Calculated properties

Within a collision-limit estimate on ωB97M(2)//PBE0-D3(BJ), the gas-phase reaction TiCl3(OH) → TiCl3 + OH (remark: not checked against measurements) is found to have a log10 of an upper bound on the high-pressure rate constant in s⁻¹ (200 °C) of -30.4, a log10 of an upper bound on the high-pressure rate constant in s⁻¹ (300 °C) of -22.2 and a log10 of an upper bound on the high-pressure rate constant in s⁻¹ (400 °C) of -16.4.

Within ωB97M-V//ωB97X-D3(BJ), the CH2⁻ + OH channel of dissociative attachment to CH2OH in the gas phase (parent molecule: hydroxymethyl radical) (remark: not checked against measurements) is found to have a thermochemical threshold energy at 0 K of 3.91 eV.

Within one-shot HSE06 on r²SCAN+rVV10 orbitals and geometries, the 12-cation-layer unsupported (110) slab of anatase TiO2 (space group I41/amd) (with 1 H2O taken up on each face per 25 Å² cell) (remark: not checked against measurements; sensitive to the arrangement of H; one-shot gaps come out too wide in this compound; the k-mesh can miss a band edge) is found to have an electron affinity (mean of both faces) of 4.21 eV and a calculated band gap (counting any surface states) of 4.3 eV.

the loss of H⁺ from [Cu(C2O4)(H2O)]⁻ to give [Cu(C2O4)(OH)]²⁻ in aqueous solution (ligand, in any protonation state: oxalate) was studied in DLPNO-CCSD(T)/CBS//B3LYP-D4 plus ωB97M-V/SMD solvation with no outer waters and a literature proton hydration energy (remark: the same calculation in ωB97M-V/SMD missed its lab check; the method's mean absolute error on like measurements is 4.4 log units), where its pKa at 25 °C equals 10.4.

Within r²SCAN-D4//ωB97X-D3(BJ), the gas-phase dissociative ionization e⁻ + GaF3(NCMe) → GaF2(NCMe)⁺ + F + 2 e⁻ (NCMe: acetonitrile) (remark: not checked against measurements) is found to have a thermochemical threshold energy at 0 K of 12.36 eV.

H3O⁺-mediated Sc–O bond hydrolysis in Sc(OH)F(H2O)–OSc(OH)2(H2O) (Sc2O3 cluster model) in aqueous solution (3 further explicit waters, etchant at 1 mol/L, hydrolysis) was studied in ωB97M-V/C-PCM//B3LYP-D4 (remark: this method missed its lab check; the metal has fewer neighbors than in many solids, so may react far more easily than its film; the metal may hold too few waters; ωB97M-V's barriers on metals are below measured ones; forms with a further bridge, which can be much lower, were left out), where its Gibbs energy barrier at 25 °C (largest rise from the reactants or any minimum reached first) equals 74.7 kJ/mol and its log10 of the Eyring rate per bond in s⁻¹ (25 °C, 1 mol/L of etchant) equals -0.3.

An F atom (in F5W; bonded to W) of the adsorbed product of the step O-H* + WF6 → O-WF5* + HF on hydroxylated α-Al2O3(0001) (15.3 bridging OH/nm²) (coverage 0.73 per nm²) was studied in HSE06 ΔSCF on r²SCAN+rVV10 geometries (remark: its lab check passed, but had no case like this; the product may have lower forms; less sure, as electrons probably drifted into a level that the hole pulls down), where its core-level F 1s binding energy (from the vacuum level of the adsorbate-free surface, calibrated to one measured line) equals 688.97 eV.

Within DD-PBE0, interstitial O in amorphous In-Ga-O with an In/Ga atomic ratio of 2/1 (at a site where it rests at charge 0 as a peroxide ion, with O bonded to In at 2.10 Å, In at 2.12 Å, and O bonded to In at 2.27 Å, In at 2.33 Å) (remark: a learned potential made the glass; not checked against measurements, and a related check on crystals missed; a single hole may be bound too weakly; one site in one model) is found to have a transition level below conduction band (0/-1) of 0.62 eV, a transition level below conduction band (-1/-2) of 1.57 eV, a transition level above valence band (0/-1) of 2.67 eV and a transition level above valence band (-1/-2) of 1.72 eV.

the He + Sb system (two neutral atoms in free space) (lowest electronic state found, classical scattering by the repulsive part of the potential, by centre-of-mass energy) was studied in scalar-relativistic PBE0 (remark: not checked against measurements), where its momentum-transfer cross section (at 100 eV) equals 1.82 Å², its momentum-transfer cross section (at 300 eV) equals 0.899 Å², its momentum-transfer cross section (at 1000 eV) equals 0.363 Å² and its momentum-transfer cross section (at 3000 eV) equals 0.135 Å².

Within r²SCAN, Ti on a lattice site in Ru in P6_3/mmc (96-site supercell) is found to have a magnetic moment of Ti of 0.00 μB.

Hf0.5Zr0.5O2 + 6.25 at.% Al (cation basis), orthorhombic Pbca, antipolar, with 1.56% of O sites empty to balance the dopant charge (clamped to the polar phase's (001) plane at -1% biaxial strain, in its own lowest orientation, one quasi-random Hf15Zr15Al2O63 cell) was studied in HSE06 on r²SCAN+rVV10 geometries (remark: not checked against measurements), where its calculated band gap (counting any defect levels) equals 5.4 eV.

Within PBEsol on r²SCAN+rVV10 geometries, a shorted capacitor of polar (Pca21) ZrO2 (001) between N-ended MoN(0001) electrodes (8 cation planes thick, NiAs-type MoN strained to fit the film, abrupt single-domain model, polarization counted from cubic fluorite) (remark: the same calculation in HSE06 missed its lab check; the electrode is strained by up to 7.6%; an electrode reconstructed) is found to have an electron barrier (interface that the polarization points away from) of 1.42 eV, an electron barrier (interface that the polarization points toward) of 2.77 eV, a hole barrier (interface that the polarization points away from) of 2.44 eV and a hole barrier (interface that the polarization points toward) of 1.09 eV.

the decomposition of chemisorbed or physisorbed NH2CH2CH2NH to surface-bound NH2CH2CH2N and H on Al/Ni-terminated NiAl(110) was studied in harmonic transition-state theory on optB88-vdW//rev-vdW-DF2 (remark: the same calculation in rev-vdW-DF2 missed its lab check on barriers), where its log10 of the forward rate constant in s⁻¹ (200 °C) equals 4.4, its log10 of the forward rate constant in s⁻¹ (300 °C) equals 6.0, its log10 of the forward rate constant in s⁻¹ (400 °C) equals 7.1 and its log10 of the backward rate constant in s⁻¹ (300 °C, per site at unit coverages) equals 3.1.

an isolated pair of neutral B and Os atoms (lowest electronic state found, relative to the separate atoms) was studied in scalar-relativistic ωB97M-V (remark: not checked against measurements; lacks spin-orbit coupling, which matters here), where its interaction energy (0.7 Å apart) equals 189.4 eV, its interaction energy (0.8 Å apart) equals 110.5 eV, its interaction energy (0.9 Å apart) equals 64.88 eV, its interaction energy (1 Å apart) equals 37.79 eV, its interaction energy (1.1 Å apart) equals 20.42 eV and its interaction energy (1.2 Å apart) equals 9.924 eV.

A C atom (in C8H25HfN4; bonded to 3 H and N; C-N 1.45 Å; one of 6 alike) of reacted Hf(NMe2)4 (turned into C8H25HfN4 (with H from the slab, on Hf and O)) on hydroxylated monoclinic HfO2 (001) facet with 7.6 μ-OH groups per nm² (coverage 0.95 per nm²) was studied in HSE06 ΔSCF on r²SCAN+rVV10 geometries (remark: its lab check passed, but had no case like this; other products may be lower), where its core-level C 1s binding energy (from the vacuum level of the adsorbate-free surface, calibrated to one measured line) equals 291.08 eV.

Within optB88-vdW//r²SCAN+rVV10, an inhibitor layer of (3-aminopropyl)triethoxysilane (bound by APTES → SiC9H22NO3* + H*, opening a bond of the surface) on non-crystalline Si3N4 with 4.3 surface NH2 and 4.3 surface NH per square nanometer (1.16 nm² cell) (remark: r2SCAN+rVV10 missed its lab check on layers' densities and losses; one patch of a glass that a learned potential made; sensitive to the site; the slab has a lower form; this layer may not form) is found to have a saturation coverage (until sites run out or further molecules gain over 0.5 eV less than the first) of 2.6 molecules per nm².